Computed values

Formula, Symmetry, Method, Bulk modulus [GPa]
AlCa₄IrSi₂, "I4/mcm, #140", r2SCAN, 58